First-principles data

- amorphous InGaZnO4 of low density (5.53 g/cm³), O atom (neighbours Ga at 1.82 Å (which has 4 O), Zn at 2.02 Å (5 O), In at 2.08 Å (5 O); 2.38 Å from the defect) at an O vacancy (charge +2; the missing O was bonded to 1 In and 2 Ga; nearest metals In at 2.3 Å, Ga at 2.5 Å, Zn at 2.9 Å, Ga at 3.1 Å and Ga at 3.5 Å): LAK ΔSCF on r2SCAN geometries (remark: not checked against measurements; a learned potential made the glass; without the cell's charged background, about 0.2 eV higher per unit of positive charge) O 1s binding energy relative to the average for oxygen in the defect-free film 0.49 eV
- surface reaction SiH3CH3_ads → CH3_ads + SiH3_ads over Mo(110): harmonic transition-state theory on r2SCAN+rVV10//rev-vdW-DF2 (remark: the same calculation in rev-vdW-DF2 missed its lab check on barriers; it probably has a faster way to split) log₁₀ of the forward rate constant k_f (s⁻¹) at 200 °C 7.9, log₁₀ of the forward rate constant k_f (s⁻¹) at 300 °C 8.9, log₁₀ of the forward rate constant k_f (s⁻¹) at 400 °C 9.5, log10 of the reverse rate constant in s⁻¹ at 300 °C, per site at unit coverages 3.0, log10 of the reactive sticking coefficient at 300 °C 0.0
- 4H-SiC [P63mc], Cu on Si's site, on the 2b site with 4 C neighbours at a mean 1.89 Å: r2SCAN meta-GGA (remark: the spin is unsure) number of unpaired electrons (q = 0) 3, number of unpaired electrons (q = -1) 2, number of unpaired electrons (q = -2) 1, number of unpaired electrons (q = -3) 0.0, local magnetic moment on the Cu atom in charge state 0, within its PAW sphere 0.67 μB, local magnetic moment on the Cu atom in charge state -1, within its PAW sphere 0.55 μB
- the gas-phase dissociation Mo(C2H4) → Mo + C2H4: CCSD(T)//ωB97X-D3(BJ) (remark: not checked against measurements) dissociation energy at 0 K 0.72 eV